Simulation summary

C5 Ta1 Zr4 in I4/m | DFT (r2SCAN) | bulk modulus: 252 GPa
F1 Na3 Te1 in Pm-3m | DD-RSH-CAM | theoretical band gap by DD-RSH-CAM: 4.32 eV
Al4 O8 Ti1 in C2/m | DFT (r2SCAN) | volume: 10.2 Å³/atom
Ga5 Ge1 La3 O14 in P321 | DFT (r2SCAN) | theoretical band gap: 4.10 eV
Cu4 Mg1 Th1 in F-43m | DFT (r2SCAN) | formation energy: -0.14 eV/atom
As5 Au2 Cs2 Gd5 in I4/mmm, (001) surface plane | DFT (r2SCAN) | work function: 1.46 eV
Pt3In3Sn4 in Im-3m | DFT (r2SCAN) | bulk modulus: 100 GPa
O4 Pu1 Tl2 in Pbam | DFT (r2SCAN) (remark: the magnetic order is undecided) | magnetic moment: 0.29 μB/atom
Al1 Ga1 Sb2 in I-42d | DD-RSH-CAM with spin-orbit coupling | theoretical excess of the least direct gap over the band gap by DD-RSH-CAM: 0.16 eV
La1 Na1 O6 Ti2 in Pmn2_1 | r2SCANh | theoretical least direct gap: 3.49 eV | density: 5.13 g/cm³ | energy above competing phases: 23 meV/atom
H2 O4 Te1 in P2_1/c | r2SCAN+D4 | density: 4.92 g/cm³
Ca1 Mg1 S4 Sn1 in P2/m | r2SCAN+rVV10 | formation energy: -1.42 eV/atom